First-principles data

According to r2SCAN ΔSCF on r2SCAN+rVV10 geometries, an N atom (in C9H24HfN3; bonded to 2 C and Hf, and to Hf of the surface; one of 2 alike) of the adsorbed product of the step O-H* + Hf(NEtMe)4 → O-Hf(NEtMe)3* + HNEtMe on hydroxylated m-HfO2(-111) with terminal and bridging OH coverages of 2.3 and 2.3 nm⁻² (adsorbed at a surface density of 0.76 × 10¹⁴ per cm²) (remark: its lab check passed, but had no case like this; the product may have lower forms) has a core-level N 1s binding energy (from the vacuum level of the adsorbate-free surface, calibrated to one measured line) of 402.98 eV. According to HSE06 ΔSCF on r2SCAN+rVV10 geometries, a surface N atom (bonded to H and 2 Si, and to In of the adsorbate; 0.8 Å below the adsorbate-free surface's top heavy atom) beside reacted InMe3 (split into C2H6In (on N) and CH3 (on Si)) on a-Si3N4 with 4.3 NH2/nm² and 4.3 NH/nm² (adsorbed at a surface density of 0.86 × 10¹⁴ per cm²) (remark: its lab check passed, but had no case like this; one small patch, and a learned potential made the glass; the surface is metastable, as it has a lower form; other products may be lower) has a core-level N 1s binding energy (from the vacuum level of the adsorbate-free surface, calibrated to one measured line) of 402.26 eV and a core-level N 1s binding-energy shift (relative to the substrate's own line) of 1.19 eV. At the r2SCAN ΔSCF on r2SCAN+rVV10 geometries level, an N atom (in a molecule with no bond to the surface; bonded to N and C) of intact adsorbed benzotriazole on amorphous SiO2 surface at a coverage of 4.1 Si-CH3 groups per nm² (adsorbed at a surface density of 0.69 × 10¹⁴ per cm²) (remark: its lab check passed, but had no case like this; one small patch, and a learned potential made the glass) shows a core-level N 1s binding energy (from the vacuum level of the adsorbate-free surface, calibrated to one measured line) of 403.92 eV. At the HSE06 ΔSCF on r2SCAN+rVV10 geometries level, a surface N atom (bonded to H and Al, and to Al of the adsorbate; accepting an H bond from N; 0.2 Å below the adsorbate-free surface's top heavy atom) beside the adsorbed product of the step N-H* + N-AlEt2* → (N)2AlEt* + C2H6 (earlier: AlEt3 monomer binds at N-H and loses Et as C2H6) on AlN (10-10) face with all top aluminum sites singly occupied by NH2 and all top nitrogen sites singly occupied by hydrogen (adsorbed at a surface density of 1.08 × 10¹⁴ per cm²) (remark: its lab check passed, but had no case like this; the product may have lower forms) shows a core-level N 1s binding energy (from the vacuum level of the adsorbate-free surface, calibrated to one measured line) of 400.77 eV and a core-level N 1s binding-energy shift (relative to the substrate's own line) of -0.17 eV.